* Sc2IrAg intermetallic (Fm-3m, cubic): r2SCAN intrinsic resistivity at 300 K 11.9 uOhm cm
* Cs2AcLaSe2S2 (P2/m): rev-vdW-DF2 volume per atom 35.2 Å³ per atom
* CdAlInS4 (cadmium aluminum indium sulfide) (I-4, tetragonal): PBEsol isotropic aggregate VP 3.292 km/s, shear sound speed (polycrystalline) 1.869 km/s, ΘD (elastic) 216.0 K
* β-TaNO (P21/c): PBEsol calculated E_gap 1.83 eV [experiment: band gap = 2.4 eV (powder, metal-loaded photocatalyst)]
* SrHg2As2 (R-3m): PBEsol (remark: doubtful: the cell is unstable against strain in DFT) C11 101.4 GPa, C12 34.64 GPa, C13 -0.28 GPa, C33 16.98 GPa, C44 -19.94 GPa
* TeAsCl (P63mc, hexagonal), uniaxial strain ε = -1.2% along [1-100]: rVV10 volume per atom 27.5 Å³ per atom
* Sc3GeS2 (P-3m1): LDA DOS within ~0.2 eV of EF 0.412 states/eV per atom
* potassium silyl (KSiH3) (P21/m, monoclinic): SCAN+rVV10 electron effective mass m* 0.78 m₀
* MnAg8 (I4/mmm): r2SCAN (remark: not the ground state; without LO-TO splitting) highest optical phonon frequency at Γ 165 cm⁻¹
* GaBrI2 (Cm): HSE06+D3 ρ 4.113 g/cm^3, average nearest-neighbor distance 2.434 Å, cell length a 14.22 Å, lattice constant b 4.100 Å, unit-cell edge length c 6.169 Å, cell angle beta (conventional cell) 115.1 °
* Ba3SrC8 (barium strontium carbide) (C2, monoclinic): r2SCAN ΔEf -0.18 eV/atom
* YPd2Al3 (P6/mmm), +3% biaxial strain in the (10-10) plane: PET-OMat-S (machine-learned potential) volume per atom 18.4 Å³ per atom